Simulation summary

## Sc$_{3}$Zn$_{2}$In (P4/mmm, no. 123)
HSEsol results
electronic DOS in a window of about ±0.2 eV centered on the Fermi energy: 0.460 states/eV per atom

## YVN$_{2}$ (R-3m, no. 166)
PBEsol results
electronic DOS in a window of about ±0.2 eV centered on the Fermi energy: 0.493 states/eV per atom
mean Fermi velocity ⟨v$_{F}$⟩: 2.946 10⁵ m/s
Hill shear modulus: 152.9 GPa
Young's modulus E in the Hill approximation: 377.9 GPa
elastic stiffness constant C$_{11}$: 404.7 GPa
elastic stiffness constant C$_{12}$: 133.1 GPa

## ordered Tl$_{2}$Sb$_{0.5}$As$_{0.5}$Bi (I-4, no. 82)
LDA results
electronic DOS in a window of about ±0.2 eV centered on the Fermi energy: 0.198 states/eV per atom

## MoPt (Amm2)
LDA results
electronic DOS in a window of about ±0.2 eV centered on the Fermi energy: 0.719 states/eV per atom